Computed values

| formula | space group | case | theory | remark | ω_max(Γ) [cm⁻¹] | experiment |
|---|---|---|---|---|---|---|
| Al4PN3 | P-43m | - | optB86b-vdW | without LO-TO splitting | 583 | - |
| 1T-HfSe2 | P-3m1 | - | LDA | without LO-TO splitting | 220 | - |
| cubic ZrC | - | at 5 GPa | PBE | without LO-TO splitting | 440 | ZrC (Fm-3m) at ambient pressure: zone-centre TO phonon = 13 THz (zone-centre optical mode, TO and LO not distinguished) |
| In4S3Se3 | R32 | -2.4% biaxial strain in the (10-10) plane | PBE | without LO-TO splitting | 283 | - |